Task: estimate the SevenNet-0 (machine-learned potential) result for cubic Nb$_3$Hg (Pm$\bar{3}$n, #223).
Answer: bulk modulus K 178 GPa